## Li2Ta2SeTe3 (P3m1)
SCAN results
direction-averaged hole mass m$_{h}$ (harmonic mean): 0.789 m₀

## K$_{2}$Li$_{2}$HfS$_{4}$ (No. 12)
HSE results
remark: doubtful
direction-averaged hole mass m$_{h}$ (harmonic mean): 0.722 m₀

## orthorhombic ZnSiN2 (Pna21)
GGA-PBEsol results
direction-averaged hole mass m$_{h}$ (harmonic mean): 1.185 m₀

## Rb$_{2}$TiWN$_{4}$ (No. 82), under biaxial strain of +2% in the (001) plane, other dimensions fixed
GGA-PBEsol results
direction-averaged hole mass m$_{h}$ (harmonic mean): 0.665 m₀
E$_{strain}$: 5.603 meV atom⁻¹
half-trace of the in-plane stress tensor (compression negative): 2.300 GPa

## Al$_{7}$As$_{4}$Sb$_{3}$ (No. 146), uniaxial strain ∥ [0001]: +2.4%
mTASK results
direction-averaged hole mass m$_{h}$ (harmonic mean): 0.291 m₀

## alpha-TeO$_{2}$ (No. 92), biaxially strained by +2% in the (001) plane
LAK results
direction-averaged hole mass m$_{h}$ (harmonic mean): 2.759 m₀
median energy of optical excitations: 6.654 eV
E$_{strain}$: 2.602 meV atom⁻¹
half-trace of the in-plane stress tensor (compression negative): 1.649 GPa

## ordered Cs$_{2}$Rb$_{0.5}$K$_{0.5}$Sb (#187)
TPSS results
direction-averaged hole mass m$_{h}$ (harmonic mean): 1.308 m₀

## Sb$_{4}$S$_{2}$TeSeCl$_{4}$ (No. 8)
LDA results
direction-averaged hole mass m$_{h}$ (harmonic mean): 1.346 m₀